First-principles data

| formula | symmetry | functional | remark | energy relative to the P63/mmc structure [meV/atom] |
|---|---|---|---|---|
| FeS | P-62c, no. 190 | DFT-LDA | doubtful: it includes the strain energy of another functional's geometry | -15.98 |